We ran LAK on r2SCAN geometries on an O atom (bonded to 1 In, 1 Ga and 1 Zn; 3.42 Å from the defect) at interstitial H (charge -1; as a hydroxyl; nearest metals Ga at 2.3 Å, Zn at 2.5 Å, Zn at 2.6 Å, In at 3.0 Å and Zn at 3.1 Å) in a-InGaZnO$_4$ (cooling rate 3 K/ps) (remark: such values missed their lab check; a learned potential made the glass; it may ionize in a larger cell; metals trap two of the electrons, and in HSE06 such forms are almost never as stable as charge +1) and found that its nuclear quadrupole coupling constant C_Q of ¹⁷O is 4.21 MHz.